Calculated properties

1. Cs<sub>2</sub>SCl<sub>4</sub> (space group I4/mmm, no. 139): r²SCAN+SOC valence-band spin splitting 0.00 meV, linear-in-k valence-band spin-splitting parameter 0.00 eV Å, conduction band spin-splitting energy 0.00 meV, SOC-induced spin-splitting parameter α (conduction band) 0.00 eV Å
2. Fr<sub>2</sub>Rb<sub>3</sub>IO<sub>6</sub> (space group C2/m, no. 12): r²SCAN+SOC valence-band spin splitting 0.00 meV, linear-in-k valence-band spin-splitting parameter 0.00 eV Å, conduction band spin-splitting energy 0.00 meV, SOC-induced spin-splitting parameter α (conduction band) 0.00 eV Å
3. LaSe<sub>2</sub>F (space group P-1, no. 2): r²SCAN+SOC valence-band spin splitting 0.00 meV, linear-in-k valence-band spin-splitting parameter 0.00 eV Å, conduction band spin-splitting energy 0.00 meV, SOC-induced spin-splitting parameter α (conduction band) 0.00 eV Å
4. C13SbN2H11Br2 (space group Cm): r²SCAN+SOC valence-band spin splitting 3 meV, linear-in-k valence-band spin-splitting parameter 0.08 eV Å, conduction band spin-splitting energy 0.00 meV
5. Ag6Se2S (space group C2/c): r²SCAN+SOC valence-band spin splitting 0.00 meV, linear-in-k valence-band spin-splitting parameter 0.00 eV Å, conduction band spin-splitting energy 0.00 meV, SOC-induced spin-splitting parameter α (conduction band) 0.00 eV Å
6. AgGaGeS<sub>4</sub> (space group I-4, no. 82): r²SCAN+SOC valence-band spin splitting 26 meV, conduction band spin-splitting energy 0.00 meV
7. Ba<sub>2</sub>BeSb<sub>2</sub> (space group Ibam, no. 72): r²SCAN+SOC valence-band spin splitting 0.00 meV, linear-in-k valence-band spin-splitting parameter 0.00 eV Å, conduction band spin-splitting energy 0.00 meV, SOC-induced spin-splitting parameter α (conduction band) 0.00 eV Å
8. Ba<sub>4</sub>In<sub>6</sub>O<sub>13</sub> (space group Iba2, no. 45): r²SCAN+SOC valence-band spin splitting 0.00 meV, conduction band spin-splitting energy 0.00 meV
9. LiCaMoO<sub>4</sub>Cl (space group P2<sub>1</sub>/m, no. 11): r²SCAN+SOC valence-band spin splitting 0.00 meV, linear-in-k valence-band spin-splitting parameter 0.00 eV Å, conduction band spin-splitting energy 0.00 meV, SOC-induced spin-splitting parameter α (conduction band) 0.00 eV Å
10. LiAg2AsO4 (space group I-4): r²SCAN+SOC valence-band spin splitting 31 meV, conduction band spin-splitting energy 0.00 meV
11. YSbO<sub>4</sub> (space group I4<sub>1</sub>/a, no. 88): r²SCAN+SOC valence-band spin splitting 0.00 meV, linear-in-k valence-band spin-splitting parameter 0.00 eV Å, conduction band spin-splitting energy 0.00 meV, SOC-induced spin-splitting parameter α (conduction band) 0.00 eV Å
12. Ca<sub>3</sub>As<sub>2</sub>F (space group C2/c, no. 15): r²SCAN+SOC valence-band spin splitting 0.00 meV, linear-in-k valence-band spin-splitting parameter 0.00 eV Å, conduction band spin-splitting energy 0.00 meV, SOC-induced spin-splitting parameter α (conduction band) 0.00 eV Å
13. C<sub>8</sub>H<sub>17</sub>Cl<sub>4</sub>N<sub>3</sub>O<sub>4</sub>Sn (space group Ima2, no. 46): r²SCAN+SOC valence-band spin splitting 3 meV, conduction band spin-splitting energy 0.00 meV
14. Li2LaTcN4 (space group Pmn21): r²SCAN+SOC valence-band spin splitting 0.00 meV, conduction band spin-splitting energy 1 meV
15. NaCuZrSe2S (space group Cmcm): r²SCAN+SOC valence-band spin splitting 0.00 meV, linear-in-k valence-band spin-splitting parameter 0.00 eV Å, conduction band spin-splitting energy 0.00 meV, SOC-induced spin-splitting parameter α (conduction band) 0.00 eV Å
16. K<sub>2</sub>BaCdP<sub>2</sub> (space group Pmc2<sub>1</sub>, no. 26): r²SCAN+SOC valence-band spin splitting 5 meV, linear-in-k valence-band spin-splitting parameter 0.19 eV Å, conduction band spin-splitting energy 0.00 meV, SOC-induced spin-splitting parameter α (conduction band) 0.07 eV Å
17. KBiIF<sub>3</sub> (space group C2/m, no. 12): r²SCAN+SOC valence-band spin splitting 0.00 meV, linear-in-k valence-band spin-splitting parameter 0.00 eV Å, conduction band spin-splitting energy 0.00 meV, SOC-induced spin-splitting parameter α (conduction band) 0.00 eV Å
18. CsAuSnSe<sub>3</sub> (space group C2/m, no. 12): r²SCAN+SOC valence-band spin splitting 0.00 meV, linear-in-k valence-band spin-splitting parameter 0.00 eV Å, conduction band spin-splitting energy 0.00 meV, SOC-induced spin-splitting parameter α (conduction band) 0.00 eV Å
19. C<sub>7</sub>H<sub>6</sub>ClN<sub>5</sub>Zn (space group P2<sub>1</sub>/c, no. 14): r²SCAN+SOC valence-band spin splitting 0.00 meV, linear-in-k valence-band spin-splitting parameter 0.00 eV Å, conduction band spin-splitting energy 0.00 meV, SOC-induced spin-splitting parameter α (conduction band) 0.00 eV Å
20. C<sub>30</sub>H<sub>36</sub>B<sub>2</sub>O<sub>4</sub> (space group P-1, no. 2): r²SCAN+SOC valence-band spin splitting 0.00 meV, linear-in-k valence-band spin-splitting parameter 0.00 eV Å, conduction band spin-splitting energy 0.00 meV, SOC-induced spin-splitting parameter α (conduction band) 0.00 eV Å
21. CaYCuTeS2 (space group Cmcm): r²SCAN+SOC valence-band spin splitting 0.00 meV, linear-in-k valence-band spin-splitting parameter 0.00 eV Å, conduction band spin-splitting energy 0.00 meV, SOC-induced spin-splitting parameter α (conduction band) 0.00 eV Å
22. KTl<sub>2</sub>TaSe<sub>4</sub> (space group I-42m, no. 121): r²SCAN+SOC valence-band spin splitting 25 meV, linear-in-k valence-band spin-splitting parameter 0.53 eV Å, conduction band spin-splitting energy 310 meV, SOC-induced spin-splitting parameter α (conduction band) 1.1 eV Å
23. Sr<sub>2</sub>CuF<sub>7</sub> (space group C2/c, no. 15): r²SCAN+SOC valence-band spin splitting 0.00 meV, linear-in-k valence-band spin-splitting parameter 0.00 eV Å, conduction band spin-splitting energy 0.00 meV, SOC-induced spin-splitting parameter α (conduction band) 0.00 eV Å
24. Na<sub>4</sub>Ag<sub>2</sub>AsP (space group Amm2, no. 38): r²SCAN+SOC valence-band spin splitting 0.00 meV, conduction band spin-splitting energy 0.00 meV, SOC-induced spin-splitting parameter α (conduction band) 0.08 eV Å